First-principles data

PuH2Br6 [C2/c] was studied in r2SCAN+rVV10 shifted to the HSE06 gap, where its refractive index at 48° from [001] at a wavelength of 589 nm equals 2.13, its refractive index at 589 nm in a direction 41° from the a axis equals 2.23 and its refractive index nb at 589 nm equals 2.40.
Within r2SCAN+U shifted to the HSE06 gap, ZnFeSn2O6 [P1] is found to have a n(589 nm) nearly ⊥ ab of 2.05, a refractive index at 589 nm for light polarized at 11° to b of 2.10 and a refractive index at 589 nm in a direction 20° from the a axis of 2.10.
Within r2SCAN shifted to the HSE06 gap, Li4NdTm3Se8 [R-3m] is found to have an index of refraction at 589 nm for light polarized perpendicular to the c-axis of 2.70 and an index of refraction for c-polarized light (589 nm) of 2.54.
LiTlIrF6 [C2/c] was studied in r2SCAN shifted to the HSE06 gap, where its refractive index at 589 nm in a direction 30° from the a axis equals 1.75, its refractive index at 589 nm for light polarized at 41° to b equals 1.86 and its refractive index at 43° from [001] at a wavelength of 589 nm equals 2.08.
Within r2SCAN+U shifted to the HSE06 gap, CsFeInF6 [C2] is found to have a n(589 nm) nearly ⊥ ab of 1.45, a refractive index nb at 589 nm of 1.46 and a refractive index at 589 nm in a direction 4° from the a axis of 1.46.
IrTe2Cl [R3m] was studied in r2SCAN shifted to the HSE06 gap with spin–orbit coupling, where its index of refraction at 589 nm for light polarized perpendicular to the c-axis equals 4.56 and its index of refraction for c-polarized light (589 nm) equals 3.47.
Within r2SCAN shifted to the HSE06 gap, SrCmIO6 [P-31c] is found to have an index of refraction at 589 nm for light polarized perpendicular to the c-axis of 1.90 and an index of refraction for c-polarized light (589 nm) of 1.79.
Within r2SCAN+U shifted to the HSE06 gap, CaSnVF6 [P-31c] is found to have an index of refraction at 589 nm for light polarized perpendicular to the c-axis of 1.68 and an index of refraction for c-polarized light (589 nm) of 1.66.
LiBaGdS3 [Cmcm] was studied in r2SCAN shifted to the HSE06 gap, where its na(589 nm) equals 2.42, its refractive index nb at 589 nm equals 2.34 and its index of refraction for c-polarized light (589 nm) equals 2.37.
Within r2SCAN shifted to the HSE06 gap, SmCdB5O10 [P2_1/c] is found to have a refractive index at 589 nm in a direction 8° from the a axis of 1.75, a refractive index nb at 589 nm of 1.77 and a n(589 nm) nearly ⊥ ab of 1.78.
Within r2SCAN+U shifted to the HSE06 gap, MnSnWO6 [P-31c] is found to have an index of refraction at 589 nm for light polarized perpendicular to the c-axis of 2.36 and an index of refraction for c-polarized light (589 nm) of 2.20.
Within r2SCAN+rVV10 shifted to the HSE06 gap, NiC8H12S4 [P-1] is found to have a refractive index at 32° from [001] at a wavelength of 589 nm of 0.28, a refractive index at 589 nm for light polarized at 60° to b of 1.62 and a refractive index at 589 nm in a direction 17° from the a axis of 2.51.